DFT results

When gold at a substitutional site complexed with iron at an interstitial site in diamond cubic Si (space group #227) (charge 0, spin 3/2, about Cs symmetry, nucleus: Si with 4 Si at 2.35 to 2.41 Å and 1 Fe at 2.64 Å, 2.64 Å from the atom with the most spin) is calculated with DD-PBE0 on HSE06 geometries (remark: the isotropic part lacks core polarization), the A_iso(²⁹Si) is -3.79 MHz and the ²⁹Si anisotropic hyperfine parameter b (with A∥ = a + 2b) is -1.23 MHz.
When boron replacing carbon complexed with chlorine replacing carbon in 4H-SiC (4H polytype, charge -1, spin 1/2, on the hexagonal site of C and the quasi-cubic site of C, about C1 symmetry, nucleus: Si with 4 C at 1.89 to 1.90 Å and 1 Si at 2.65 Å, 2.65 Å from the atom with the most spin) is calculated with r2SCAN on HSE06 geometries (remark: the isotropic part lacks core polarization), the A_iso(²⁹Si) is -21.0 MHz and the ²⁹Si anisotropic hyperfine parameter b (with A∥ = a + 2b) is -0.95 MHz.
When vanadium replacing silicon in beta-Si3N4 (charge -2, spin 3/2, about Cs symmetry, nucleus: Si with 4 N at 1.65 to 1.77 Å, 3.0 Å from the atom with the most spin, mean of 2 alike) is calculated with HSE06 hybrid DFT (remark: the isotropic part lacks core polarization), the A_iso(²⁹Si) is -9.83 MHz and the ²⁹Si anisotropic hyperfine parameter b (with A∥ = a + 2b) is -0.76 MHz.
When Al on Si's site next to Ti on Hf's site in HfSiO4 (space group I41/amd) (charge +2, spin 3/2, about C1 symmetry, nucleus: Si with 4 O at 1.60 to 1.66 Å, 3.52 Å from the atom with the most spin) is calculated with PBEsol on HSE06 geometries (remark: the isotropic part lacks core polarization), the A_iso(²⁹Si) is 10.1 MHz and the ²⁹Si anisotropic hyperfine parameter b (with A∥ = a + 2b) is -0.23 MHz.